- F5 Ni1 (C2/c): rev-vdW-DF2 density 3.785 g/cm³, ⟨d_NN⟩ 1.783 Å, unit-cell parameter a 9.041 Å, unit cell dimension b 4.675 Å, cell parameter along the c axis 6.697 Å, conventional-cell β 107.7 degrees
- As1 I1 Mg4 Se2 (I-4): hybrid DFT (HSE06) density 3.310 g/cm³, ⟨d_NN⟩ 2.591 Å, unit-cell parameter a 6.119 Å, cell parameter along the c axis 12.24 Å, mean separation ⟨d⟩ between magnesium and its 3 closest neighbors 2.566 Å
- Lu4 Pd3 Pt1 Si4 (C2): DFT (r2SCAN) density 9.547 g/cm³, ⟨d_NN⟩ 2.585 Å, unit-cell parameter a 5.683 Å, unit cell dimension b 14.29 Å, cell parameter along the c axis 5.682 Å, conventional-cell β 90.09 degrees
- CdBe2SeS2 (Cc): hybrid DFT (HSE06) density 4.148 g/cm³, ⟨d_NN⟩ 2.205 Å, unit-cell parameter a 6.468 Å, unit cell dimension b 11.28 Å, cell parameter along the c axis 6.307 Å, conventional-cell β 107.9 degrees
- ZrTi3V6Ir2 (R3m): DFT (r2SCAN) density 8.378 g/cm³, ⟨d_NN⟩ 2.659 Å, unit-cell parameter a 5.034 Å, cell parameter along the c axis 25.06 Å, mean separation ⟨d⟩ between zirconium and its 16 closest neighbors 3.017 Å, mean separation ⟨d⟩ between titanium and its 16 closest neighbors 2.995 Å
- As1 Bi1 Ni2 P1 Sb1 (P2₁): DFT (r2SCAN) density 8.503 g/cm³, ⟨d_NN⟩ 2.435 Å, unit-cell parameter a 5.997 Å, unit cell dimension b 6.011 Å, cell parameter along the c axis 6.008 Å, conventional-cell β 92.26 degrees
- Sr4Hf2Ti2O11 (Pm): DFT (r2SCAN) density 6.347 g/cm³, ⟨d_NN⟩ 2.100 Å, unit-cell parameter a 5.679 Å, unit cell dimension b 5.662 Å, cell parameter along the c axis 7.968 Å, conventional-cell β 90.28 degrees
- Al6 Co1 Fe2 Ru3 (Amm2): DFT (r2SCAN) density 6.932 g/cm³, ⟨d_NN⟩ 2.501 Å, unit-cell parameter a 5.878 Å, unit cell dimension b 4.152 Å, cell parameter along the c axis 12.48 Å, mean separation ⟨d⟩ between iron and its 8 closest neighbors 2.557 Å